DFT results

- Ru (space group #194), free-standing 1.21 nm diameter [2-1-10] nanowire, 23 atoms/cell: RPBE on rescaled r²SCAN geometries (remark: functionals differ widely on its moments; its moments gain little, and may vanish with more k-points) Fermi-level DOS per atom 1.31 states/(eV atom)
- PtSi (space group #62), free-standing 1.03 nm diameter [010] nanowire, 20 atoms/cell, cell formula Pt₁₀Si₁₀: PBEsol + non-self-consistent spin-orbit coupling on rescaled r²SCAN geometries Fermi-level DOS per atom 0.409 states/(eV atom)
- Co (space group Fm-3m), free-standing 0.61 nm diameter [110] nanowire, 7 atoms per repeat: RPBE on rescaled PBEsol geometries (remark: a lower magnetic state may have been missed) Fermi-level DOS per atom 1.97 states/(eV atom)
- Ag (space group #225), free-standing 4.03 nm thick (111) film, 17 monolayers: PBEsol + non-self-consistent spin-orbit coupling on rescaled r²SCAN geometries Fermi-level DOS per atom 0.272 states/(eV atom)